{"formula": "MgHfN2", "sg": "I41/amd", "case": "ε = +3.6% along [100], all other strain components zero", "xc": "HSE06 hybrid DFT", "calculated band-gap energy [eV]": 1.77}
{"formula": "TiNb2N3", "sg": "Cm", "xc": "r2SCAN meta-GGA", "electron-phonon resistivity at 300 K [micro-ohm cm]": 40.8}
{"formula": "Rh5Co", "sg": "P4/mmm", "case": "6 GPa", "xc": "DFT (PBEsol)", "lattice parameter a [angstrom]": 2.641, "unit cell dimension c [angstrom]": 10.98, "density ρ [g/cc]": 12.43, "mean nearest-neighbor separation [angstrom]": 2.587, "d_min(Co–first shell) [angstrom]": 2.533, "longest center-to-vertex distance in the Co coordination polyhedron [angstrom]": 2.641}
{"formula": "SnSi2", "sg": "Imma", "xc": "optB86b-vdW", "electronic density of states near the Fermi level (within about 0.2 eV) [states/eV per atom]": 0.110}
{"formula": "BeAg2GeTe3Se", "sg": "P1", "case": "+3% biaxial strain in the (001) plane, other dimensions held", "xc": "HSE06 hybrid DFT", "remark": "without LO-TO splitting", "highest-frequency Γ mode without LO–TO splitting [cm-1]": 430}
{"formula": "AlB2-type niobium diboride", "xc": "DFT (PBEsol)", "cell volume per atom [A^3/atom]": 9.1}
{"formula": "MoRu2Ni", "sg": "P-6m2", "case": "1.5 GPa", "xc": "r2SCAN+rVV10", "electronic density of states near the Fermi level (within about 0.2 eV) [states/eV per atom]": 1.242, "Fermi-surface average of vF [10⁵ m/s]": 3.260}
{"formula": "ordered Ag2Te0.5Se2.5", "sg": "I4/m", "xc": "SevenNet-l3i5 (machine-learned potential)", "bulk modulus B [GPa]": 58}
{"formula": "BeAu2I3Br", "sg": "Cm", "xc": "PBE0", "calculated band-gap energy [eV]": 2.92}
{"formula": "Fe2Co3Ge", "sg": "P-3m1", "case": "[0001] axis strained uniaxially by -3%", "xc": "rev-vdW-DF2", "electronic density of states near the Fermi level (within about 0.2 eV) [states/eV per atom]": 0.921, "spin polarization P close to the Fermi level [%]": -59.94, "maximum site-projected spin moment [Bohr magnetons]": 2.737}
{"formula": "Zr3Nb3N4", "sg": "R32", "xc": "PET-OMAD-S (machine-learned potential)", "bulk modulus B [GPa]": 213}
{"formula": "SrMgAgSn2", "sg": "I-4m2", "case": "[001] axis strained uniaxially by +3%", "xc": "r2SCAN+D3(BJ)+SOC", "calculated band-gap energy [eV]": 0.00}